Calculated properties

- SrCuTaS$_{4}$ (space group No. 11), Pd$_{\mathrm{Cu}}$, 1-in-4 replacement: optB88-vdW (remark: doubtful) calculated largest E$_{g}$ near the Fermi energy 1.595 eV
- TiTaMo2 (space group P4mm), (110) surface, 11.1 Å film: mBEEF density of states within about 0.2 eV of the Fermi energy 0.983 states/eV per atom